{"formula": "Zr2Si0.25Rh0.75", "sg": "I4/mcm", "case": "random solid solution", "xc": "r²SCAN", "volume per atom [Å^3/atom]": 20}